When Zr3Pt2RhZn3 (P-62m) is calculated with HSE06, the computed bandgap energy is 0.00 eV.